First-principles data

rev-vdW-DF2//r2SCAN+rVV10 gives the reaction In(OH)* + 2 F* → In vacancy + InF2(OH)(g) at a top In atom (originally bonded to 6 F) on (01-12) surface of InF₃ (1.17 nm² cell) (remark: not checked against measurements) an energy change on desorption of the etch product of 4.43 eV.